First-principles data

Crystal, Symmetry, Case, Functional, Result
orthorhombic Al2 Cu1 Ga1 Hf3 Rh2, Amm2, "(010) surface, film thickness 18.5 Å", BEEF-vdW, vacuum work function 4.30 eV
monoclinic In1 O4 W1, P21/c, "(001) surface, film thickness 10.6 Å", HSE12s+SOC, ionization potential (IP) 6.47 eV